{"formula": "WC", "sg": "P6̄m2, No. 187", "case": "F bound to the W vacancy", "xc": "r2SCAN+rVV10 on rescaled r2SCAN geometries", "remark": "not checked against measurements", "base-10 logarithm of the number of vacancies per host atom needed to bind half of the fluorine atoms at 100 °C": -48.1, "base-10 logarithm of the number of vacancies per host atom needed to bind half of the fluorine atoms at 400 °C": -27.1, "base-10 logarithm of the number of vacancies per host atom needed to bind half of the fluorine atoms at 800 °C": -17.4}
{"formula": "Nb₂N", "sg": "P3̄1m, No. 162", "case": "F bound to the Nb vacancy", "xc": "r2SCAN+rVV10 on rescaled r2SCAN geometries", "remark": "not checked against measurements", "base-10 logarithm of the number of vacancies per host atom needed to bind half of the fluorine atoms at 100 °C": -33.1, "base-10 logarithm of the number of vacancies per host atom needed to bind half of the fluorine atoms at 400 °C": -18.6, "base-10 logarithm of the number of vacancies per host atom needed to bind half of the fluorine atoms at 800 °C": -11.8}
{"formula": "RuTi", "sg": "Pm3̄m, No. 221", "case": "F bound to the Ru vacancy", "xc": "DFT-r2SCAN", "remark": "not checked against measurements", "base-10 logarithm of the number of vacancies per host atom needed to bind half of the fluorine atoms at 100 °C": -48.2, "base-10 logarithm of the number of vacancies per host atom needed to bind half of the fluorine atoms at 400 °C": -26.8, "base-10 logarithm of the number of vacancies per host atom needed to bind half of the fluorine atoms at 800 °C": -16.9}